DFT results

At the HSE06-D3(BJ)//r²SCAN+rVV10 level, the reaction O-SiHCl2* + H2 → O-SiH2Cl* + HCl (co-reactant's ligand exchange; following O-H* + SiHCl3 → O-SiHCl2* + HCl; the grafted Si is bonded to one O of the surface) on (101) face of α-cristobalite (SiO₂) bearing 4.9 single silanols (≡Si–OH) per square nanometre (simulation box cross-sectional area: 1.63 nm2) (remark: not checked against measurements) shows an energy of adsorption of the unreacted species (exothermic taken as negative) of -0.08 eV, an energy of the separated products relative to the separated reactants of 0.98 eV, a ΔE_rxn (separated reactants → separated products, best site found) of 0.90 eV, a ΔE (separated reactants → adsorbed products, before desorption) of 0.77 eV and an E_des of the gas-phase product of 0.21 eV.
At the HSE06-D3(BJ)//r²SCAN+rVV10 with a ωB97M-V cluster correction level, the reaction Si-H* + Zr(NMe2)4 → Si-NMe2* + ZrH(NMe2)3 (ligand's swap with surface hydrogen) on H-terminated Si(100)-(2×1) with one H per dimer atom (simulation box cross-sectional area: 1.18 nm2) (remark: not checked against measurements) shows an energy of adsorption of the unreacted species (exothermic taken as negative) of -0.78 eV, an energy of the separated products relative to the separated reactants of 0.30 eV, a ΔE (separated reactants → adsorbed products, before desorption) of -0.90 eV and an E_des of the gas-phase product of 1.20 eV.
At the rev-vdW-DF2//r²SCAN+rVV10 level, the etch step (*Ge)2(*GeH)GeF + HCl(g) → (*Ge)2GeClF + *GeH2 (HCl breaking the Ge-Ge dimer bond) on H-terminated Ge(100)-(2×1) (one H per dimer atom) (simulation box with 1.28 nm² in-plane area) (remark: not checked against measurements) shows an adsorption energy of the pre-reaction complex (negative if exothermic) of -0.40 eV.
According to rev-vdW-DF2//r²SCAN+rVV10, the reaction Si-N-H* + AlMe3 → Si-N-AlMe2* + CH4 (next cycle's ligand exchange; following N-H* + SiCl4 → N-SiCl3* + HCl and then N-SiCl3* + NH3 → N-SiCl2(NH2)* + HCl and then N-SiCl2(NH2)* + NH3 → N-SiCl(NH2)2* + HCl and then N-SiCl(NH2)2* + NH3 → N-Si(NH2)3* + HCl; the grafted Si is bonded to one NH of the surface) on β-Si3N4(0001) with 6.0 NH2 and 6.0 NH per nm² (1.50 nm² cell) (remark: not checked against measurements) has an energy of adsorption of the unreacted species (exothermic taken as negative) of -1.44 eV, an energy of the separated products relative to the separated reactants of -1.86 eV, a ΔE_rxn (separated reactants → separated products, best site found) of -2.18 eV, a ΔE (separated reactants → adsorbed products, before desorption) of -1.96 eV and an E_des of the gas-phase product of 0.10 eV.